Calculations on the reaction CH3CH2CH2C* → CH2CH2CH2C* + H* on Ru(0001) with rev-vdW-DF2 yield a C-H distance in the transition state (breaking bond) of 1.56 Å, a magnitude of the transition state's imaginary frequency (rigid slab) of 911 cm-1, a net Bader charge on the adsorbate in the transition state of -0.52 e and a zero-point correction to the forward barrier of -0.13 eV. Calculations on CH3C(O)2CHC(CH3)O* + O* -> CH3C(O)2CHC(CH2)O* + OH* on Mo (111) with rev-vdW-DF2 yield a C-H distance in the transition state (breaking bond) of 1.43 Å, a H-O distance in the transition state (forming bond) of 1.30 Å, a magnitude of the transition state's imaginary frequency (rigid slab) of 1461 cm-1, a net Bader charge on the adsorbate in the transition state of -2.89 e and a zero-point correction to the forward barrier of -0.12 eV. With rev-vdW-DF2, we obtain for the surface reaction CH3CH2OH_ads → CH3CHOH_ads + H_ads on single-crystal Ir(111) a C-H distance in the transition state (breaking bond) of 1.60 Å, a magnitude of the transition state's imaginary frequency (rigid slab) of 757 cm-1, a net Bader charge on the adsorbate in the transition state of 0.17 e and a zero-point correction to the forward barrier of -0.16 eV. Calculations on the surface reaction CH3CHCH* → CH2CHCH* + H* on the Si-terminated PtSi(011) surface (axes b < a < c) with rev-vdW-DF2 yield a C-H distance in the transition state (breaking bond) of 1.71 Å, a magnitude of the transition state's imaginary frequency (rigid slab) of 586 cm-1, a net Bader charge on the adsorbate in the transition state of -1.07 e and a zero-point correction to the forward barrier of -0.14 eV.